DFT results

O vacancy with 2 N in place of 2 O beside it near the interface of amorphous HfO2 on amorphous In2O3, z = 0.6 Å into amorphous In2O3, with z = 0 at interface 1
functional: TASK
remark: one site in one model; a metastable level in HSE06; the glass itself may hold the carrier; includes a wider rearrangement of the stack; an unsure charge correction; the same calculation in HSE06 missed its lab check
defect level (+2/+1) above EV of a-In2O3: 1.80 eV